Simulation summary

Sc4TiO4Se4 in C2/m, (100) surface, 19.7 Å film by DFT (PBEsol) → surface formation energy 0.86 J/m2
monoclinic Ba2Sn3O8(1 1 0) surface in C2/m, 17.1 Å thick film by optPBE-vdW → calculated direct band gap 2.161 eV